Within r²SCAN+rVV10, the reaction Si-O + H2O → Si-OH + H-O of one molecule with one Si-O bond in compacted amorphous SiO2 (for the bond with the lowest-energy transition state found) (remark: barely checked against measurements; the glass is a bond-switching model; probably about 0.2 eV too low, to judge by coupled cluster on molecules) is found to have an energy barrier relative to the most stable pre-reaction complex at the bond of 0.51 eV.
Within HSE06-D3(BJ)//r²SCAN+rVV10, the etch step (*Si)SiF3 + F2(g) → *SiF + SiF4(g) (F2 breaking the last Si-Si back bond; once the site has reacted with 2 F2) on Si(111), with one F on each top Si atom (1.15 nm² cell) (remark: r2SCAN+rVV10 missed its lab check on barriers; a higher saddle may lie on the way; a lower path may exist; an adsorbed atom starts beneath the surface; other bonds change too; the etchant has already bound at the start; the saddle may be that of another motion) is found to have a ΔE‡ from an intermediate of 1.57 eV and an ETS − E_separated reactants of 0.24 eV.
The reaction N-ZrCl3* + NH3 → N-ZrCl2(NH2)* + HCl (co-reactant's ligand exchange; following N-H* + ZrCl4 → N-ZrCl3* + HCl; the grafted Zr is bonded to one N and three NH2 of the surface) on β-Si3N4(0001) with 6.0 NH2 and 6.0 NH per nm² (1.50 nm² cell) was studied in ωB97M-V//r²SCAN+rVV10 (remark: r2SCAN+rVV10 missed its lab check on barriers; the saddle may be that of another motion), where its barrier height referenced to the adsorbed state equals 1.40 eV, its ETS − E(separated reactants) equals 0.90 eV, its backward barrier from an intermediate equals 1.01 eV and its energetic span of the reaction path, desorption included (largest rise from any state to a later one) equals 1.79 eV.
The reaction CH3* + H* → CH4(g) (recombinative desorption) at two neighbouring top atoms (Ge-CH3 and Ge-H) on otherwise H-covered Si(111) (1.15 nm² cell) was studied in rev-vdW-DF2//r²SCAN+rVV10 (remark: r2SCAN+rVV10 missed its lab check on barriers; a state with two lone dangling bonds may have a lower, spin-polarized form), where its forward reaction barrier, Ea,fwd equals 2.34 eV and its reverse reaction barrier relative to the adsorbed product state equals 1.32 eV.